We ran LC-ωPBE-D3(BJ)/SMD//B3LYP-D4 on aqueous Ge-Si scission with HF as the etching species (Ge(SiH₃)(OH)₂-SiH₃ cluster for SiGe) (plus 6 explicit H2O, etchant conc. 1 M, proceeding associatively) (remark: this method missed its lab check; the change with temperature is unreliable; ωB97M-V's barriers for Ge and SiGe are far above those from measured etch rates) and found that its log10 of the Eyring rate per bond in s⁻¹ (80 °C, 1 mol/L of etchant) is -12.6.